Simulation summary

Task: estimate the TASK result for an As dangling bond backed by one each of Al, Ga and In, with an O atom added, near the interface of Al2O3 on As-terminated In0.5Ga0.5As(001) (in the In0.5Ga0.5As layer, 0.8 Å from its lower arsenic-terminated (001) boundary with Al2O3 (interface 2)) (remark: one site in one model; a lower structure may be missing; the passivant also bonds to other atoms; the same calculation in HSE06 missed its lab check).
Answer: E(+1/-1) − EV, with EV of In0.5Ga0.5As 0.22 eV